Simulation summary

According to HSE06, the Cd1 Hg2 Se1 Te2 (100) surface (No. 44) (9.0 Å film) (remark: doubtful: it includes the strain energy of another functional's geometry) has a surface energy σ of 0.2 J/m2.
According to HSE03, the B3 Ta1 Ti1 (001) surface (No. 63) (10.7 Å film) (remark: doubtful: it includes the strain energy of another functional's geometry) has a surface energy σ of 4.0 J/m2.
At the HSE06 level, the Co2 Sn1 Zr2 (100) surface (No. 65) (7.8 Å film) (remark: doubtful: it includes the strain energy of another functional's geometry) shows a surface energy σ of 1.9 J/m2.
According to OFR2, the Pt1 Zn3 (100) surface (No. 59) (4.4 Å film) (remark: doubtful: it includes the strain energy of another functional's geometry) has a surface energy σ of 1.1 J/m2.
At the AM05 level, the Co1 Ni4 Pt5 (110) surface (No. 123) (7.6 Å film) (remark: doubtful: it includes the strain energy of another functional's geometry) shows a surface energy σ of 2.7 J/m2.
At the LDA level, the B1 Ni2 Pt1 (010) surface (No. 63) (8.3 Å film) (remark: doubtful: it includes the strain energy of another functional's geometry) shows a surface energy σ of 2.5 J/m2.
According to HSE06, the Au1 Cu2 Mg1 (100) surface (No. 139) (3.9 Å film) (remark: doubtful: it includes the strain energy of another functional's geometry) has a surface energy σ of 1.2 J/m2.
According to MACE-MPA-0 (machine-learned potential), the Rh6 Sc1 Zr5 (010) surface (No. 65) (13.8 Å film) has a surface energy σ of 1.4 J/m2.
According to HSE06, the (11-20) surface of NiCu3 (P-6m2) (7.5 Å film) (remark: doubtful: it includes the strain energy of another functional's geometry) has a surface energy σ of 1.4 J/m2.
According to r²SCAN, the Cd1 Pb3 S2 Se2 (10-10) surface (No. 166) (3.6 Å film) has a surface energy σ of 0.4 J/m2.
According to GGA-PBEsol, the (100) surface of BaVAs2O8 (C2/m) (8.2 Å film) has a surface energy σ of 0.6 J/m2.
According to PET-OMat-S (machine-learned potential), the Ga3 Ni1 Rh2 Zr3 (10-10) surface (No. 189) (18.5 Å film) has a surface energy σ of 1.7 J/m2.
At the MEAM (force field) level, the Cu13 Ni2 (010) surface (No. 2) (10.7 Å film) shows a surface energy σ of 1.5 J/m2.
At the MACE-MPA-0 (machine-learned potential) level, the Al1 Co1 Cu1 Ta1 (110) surface (No. 216) (10.5 Å film) shows a surface energy σ of 1.9 J/m2.
At the r²SCAN level, the Co1 Si1 Sr1 (100) surface (No. 129) (5.8 Å film) shows a surface energy σ of 1.2 J/m2.
According to LDA, the Ir1 Nb1 Ta1 Ti1 (110) surface (No. 216) (13.4 Å film) (remark: doubtful: it includes the strain energy of another functional's geometry) has a surface energy σ of 3.0 J/m2.